Computed values

formula	symmetry	system	functional	remark	computed maximum bandgap in the neighbourhood of the Fermi energy [eV]	lab value
Ta2O5	Pmmn	molybdenum incorporated on the tantalum sublattice (MoTa), 12.5% Mo substitution	PBEsol	doubtful	1.478	undoped Ta2O5 (phase not stated): band gap 3.9 eV
Si2GeO6	C2	neutral silicon-site vacancy (VSi), 36 atoms per supercell	HSE06	doubtful	2.753	-